Simulation summary

r2SCAN+rVV10 run on otherwise clean Si0.25Ge0.75(001)-2×1, loss peak (mostly the Si-H stretch of SiH bonded to two Ge and Si) in the infrared difference spectrum (after less before, reacting groups only, field normal to the surface, 20 cm-1 line width) of the step Cl* + H* → HCl(g) (at neighbouring atoms of two dimers in one row (Si-Cl and Si-H)), 2.5 nm² cell (remark: not checked against measurements; the product may have lower forms) finished: IR intensity loss per cell (equivalent single line of the same peak height) = 12 km/mol
r2SCAN on HSE06 geometries run on alpha-Al2O3, Mo at an interstitial site (Mo_i), charge +2, spin 1, about S6 symmetry, nucleus: O with 4 Al at 1.89 to 2.13 Å and 1 Mo at 2.07 Å, 2.07 Å from the atom with the most spin, mean of 6 alike finished: ¹⁷O CQ = 1.36 MHz, Voronoi atomic spin population ρ = 0.069 electrons
HSE06 ΔSCF on r2SCAN+rVV10 geometries run on H-terminated Si(110) (one H per top-layer Si atom), O atom (in C5H3F6O2; bonded to C, and to Si of the surface; accepting an H bond from O) of reacted hexafluoroacetylacetone (enol) (turned into C5H3F6O2 (with H from the slab, on Si)), adsorbate coverage of 0.80 per nm² (remark: its lab check passed, but had no case like this; other products may be lower) finished: binding energy Eb of the oxygen 1s level with respect to the vacuum level of the surface without adsorbates (calibrated to one measured line) = 536.86 eV
r2SCAN+rVV10 run on single adatom of W on Mo(110) with one quarter of its top-layer sites taken by Pt (remark: the added element's arrangement is assumed) finished: shortest distance to an Mo atom at the most stable adsorption site = 2.42 Å, zad − z_top(clean) at the lowest-energy site = 1.61 Å, Bader charge at the most stable site = 0.08 e, magnitude of the Hirshfeld atomic spin population N↑ − N↓ of the adatom at the minimum-energy site = 0.00 μ_B
transition-state theory on r2SCAN+rVV10 run on HfSiO4 in non-crystalline form, reaction Si-O + NH3 → Si-NH2 + H-O of one molecule with one Si-O bond, at one Si–O–Hf linkage of 103° chosen for a low-energy product, scissile bond 1.59 Å, 4 O around the attacked Si, 1 Si and 1 Hf around the leaving O (remark: not checked against measurements; a learned potential made the glass; the highest of 2 saddles; no tunnelling or back reaction) finished: pre-exponential factor including the ZPE term at 25 °C (log10 of the value in s⁻¹) = 15.9, pre-exponential factor including the ZPE term at 400 °C (log10 of the value in s⁻¹) = 14.4, pre-exponential factor including the ZPE term at 900 °C (log10 of the value in s⁻¹) = 14.0
PBE0-D3(BJ)/SMD//B3LYP-D4 run on Ge–O bond cleavage of the Ge(GeH3)(OH)2–OGeH3 cluster (native GeOx model) by H3PO4 in water, 3 additional explicit H₂O, etchant at 1 mol L⁻¹, associative reaction path (remark: this method missed its lab check) finished: ΔG‡ at 25 °C (maximum rise in G from the reactants or any prior minimum) = 45.8 kJ/mol, log10 k (Eyring, per bond, k in s⁻¹, 25 °C, 1 M etchant) = 4.8
rev-vdW-DF2 run on CH4(ads) on (Co,Si)-terminated CoSi(100) with CH3(ads) already present at 6.8 nm⁻², periodic surface cell of 1.17 square nanometres (remark: this method missed its lab check on clean surfaces) finished: adsorption energy ΔE_ads (exothermic negative) = -0.18 eV, ΔΔE_ads vs. clean surface (positive = weaker binding) = 0.04 eV
rev-vdW-DF2 run on bare CoSi2(111), ending in a Si-Co-Si trilayer, ordered monolayer of the thiol C4H10S (R-SH → RS* + ½ H2, R = butyl), 3.28 × 10¹⁴ molecules/cm², 2 per cell (remark: this kind of calculation missed its lab check; such tilts were far too large) finished: average angle between the molecular tails and the surface normal = 52 degrees